First-principles data

orthorhombic BSF [Amm2], neutral missing S atom, 24-atom host supercell, chemical potentials taken from the elemental phases by DFT-LDA (remark: doubtful: it includes the strain energy of another functional's geometry) -> energy of formation 4.25 eV
hexagonal AgCuO2 [P63/mmc], neutral interstitial H atom, 32-atom host supercell, chemical potentials taken from the elemental phases by vdW-DF-cx (remark: doubtful: it includes the strain energy of another functional's geometry) -> energy of formation -0.49 eV
tetragonal ordered In0.75Ga0.25As [P-4m2], neutral interstitial As, 32-atom host supercell, chemical potentials taken from the elemental phases by r2SCAN+D4 (remark: doubtful: it includes the strain energy of another functional's geometry) -> energy of formation 2.77 eV
monoclinic ordered Sc0.375In0.125Al0.5N [Pm], neutral missing N atom (site 2 of 8), 48-atom host supercell, chemical potentials taken from the elemental phases by r²SCAN -> energy of formation 4.68 eV
rhombohedral Sc4RhZnGa2 [R-3m], neutral Ga antisite on the Rh site, 32-atom host supercell, chemical potentials taken from the elemental phases by r²SCAN -> energy of formation 0.65 eV
Ca2PdZn7 [P-4m2], neutral Zn vacancy (site 5 of 5), 30-atom cell, from the pure elements by AM05 (remark: doubtful: it includes the strain energy of another functional's geometry) -> energy of formation 1.21 eV
trigonal BaMnWO6 [P312], neutral interstitial He atom, 27-atom host supercell, chemical potentials taken from the elemental phases by r2SCAN+rVV10 -> energy of formation 0.33 eV
hexagonal VNbO4 [P-6m2], neutral missing O atom (4-fold site), 24-atom host supercell, chemical potentials taken from the elemental phases by DFT-LDA (remark: doubtful: it includes the strain energy of another functional's geometry) -> energy of formation 2.30 eV
rhombohedral IrRh [R-3m], neutral missing Rh atom, supercell size: 32 atoms, chemical potential limit: Rh-rich by GGA-PBEsol (remark: doubtful) -> energy of formation 1.97 eV
tetragonal MgCu2SnTe4 [P-42m], neutral missing Cu atom, 32-atom host supercell, chemical potentials taken from the elemental phases by SevenNet-0 (machine-learned potential) -> energy of formation 0.41 eV
Ba2Sr7 [P-31m], neutral Ba vacancy, 27-atom cell, Sr-rich by r2SCAN+D4 (remark: doubtful: the cells may be in different spin or electronic states, so their differences needn't come from the stated change) -> energy of formation 0.37 eV
Zr4AsN2S [P-6m2], neutral N interstitial, 32-atom cell, from the pure elements by r²SCAN -> energy of formation 2.68 eV
hexagonal neptunium diboride [P6/mmm], neutral missing Np atom, supercell size: 24 atoms, chemical potential limit: B-rich by HSE (remark: doubtful: it includes the strain energy of another functional's geometry) -> energy of formation 2.71 eV
InAu2Sb [P-6m2], neutral In-on-Sb antisite, 32-atom cell, from the pure elements by PET-OMat-S (machine-learned potential) -> energy of formation -0.35 eV
tetragonal PdAu12Ag3 [P4/mmm], neutral Ag antisite on the Au site (site 4 of 5), 32-atom host supercell, chemical potentials taken from the elemental phases by AM05 (remark: doubtful: it includes the strain energy of another functional's geometry) -> energy of formation -0.07 eV
cubic TiNb3CN3 [Pm-3m], neutral Nb antisite on the Ti site, 32-atom host supercell, chemical potentials taken from the elemental phases by HSE (remark: doubtful: it includes the strain energy of another functional's geometry) -> energy of formation 1.27 eV